DFT results

With derived from Berry phases for the Born charges (r²SCAN+U), we obtain for double perovskite Ba2NiMoO6 (Fm-3m) a largest principal Born effective charge of Mo of 7.30 e.
Calculations on Heusler Pd2HfSn (Fm-3m) with r²SCAN yield a calculated density of 12.03 g/cc, an energy relative to competing phases of 58 meV atom⁻¹, a cohesive energy per atom of 5.17 eV atom⁻¹ and a N(EF) of 0.37 per eV per atom.
Calculations on CuTb₂KTe₄ (Cmcm, #63) with r²SCAN yield a cell volume per atom of 31.6 Å³ per atom.
Calculations on Ag₄Mg₄Ba₅ (I4/m, #87) with r²SCAN yield a cell volume per atom of 32.7 Å³ per atom.
With r²SCAN+D4, we obtain for Sb₃TeSe₂ (P-3m1, #164) a bulk modulus K of 32 GPa.
With r²SCAN, we obtain for Pd₂₀Y₃P₆ (Fm-3m, #225) a r2SCAN Fermi-surface spread of the superconducting gap Δk, including any spin-orbit correction of 23 %, a defect-free London length λL calculated with r2SCAN, including the spin-orbit correction if any of 85 nm, a r2SCAN superconducting coherence length in the clean limit, including any spin-orbit correction of 303 nm, a r2SCAN λ⟨ω²⟩ with spin-orbit correction where applied of 167 meV², a r2SCAN logarithmically averaged phonon energy ħω_log, with the spin-orbit coupling correction if any of 11.3 meV and a depairing critical current density in the clean limit of 4.6 MA/cm².
Calculations on HfRh₂Si (Fm-3m, #225) with r²SCAN, for the best-conducting or the mean polarisation (remark: above a zero of ε1 at 0.95 eV that is too damped to count) yield an energy of the lowest-lying plasmon mode for the most conducting or the mean polarization of 15.98 eV.
With r²SCAN, quasi-harmonic to first order, we obtain for Ta₃HfC₂ (P-3m1, #164) a mean linear thermal expansion coefficient at 300 K from r2SCAN of 4.6 ×10⁻⁶ K⁻¹, a linear thermal expansivity α averaged from 300 K to 1000 K using the r2SCAN meta-GGA of 5.13 ×10⁻⁶ K⁻¹, a thermodynamic Gruneisen parameter γth at T = 300 K from the r2SCAN meta-GGA of 1.34 and a r2SCAN thermal pressure coefficient at 300 K of 3.15 MPa/K.